| Compound | Space group | System | Method | Result |
|---|---|---|---|---|
| C$_{16}$H$_{8}$F$_{6}$O$_{6}$S$_{2}$ | P$\bar{1}$ | at 1.5 gigapascals | LDA | calculated minimum vertical band gap 1.810 eV |
| C$_{4}$Cl$_{6}$ | C2/m | at 6 gigapascals | HSE06+D3 | calculated minimum vertical band gap 5.220 eV; harmonic average of the effective mass of holes over crystal directions 1.108 mₑ |